When WMo3Se8 (Pmm2) is calculated with rev-vdW-DF2, the ΔHf is -0.63 eV per atom.

We ran r2SCAN+rVV10 on a free-standing 2D crystal of ordered MoS1.5Se0.5 (P2_1/m, monoclinic) (layer count 1) and found that its ΔHf is -0.91 eV per atom.

When a sheet of Pt4Se5STe2 is calculated with LDA (remark: doubtful: it includes the strain energy of another functional's geometry), the ΔHf is -0.34 eV per atom.

We ran MACE-MPA-0+D3(BJ) (machine-learned potential) on a sheet of InGaSSe (P63mc) (1 layer) and found that its ΔHf is -0.50 eV per atom.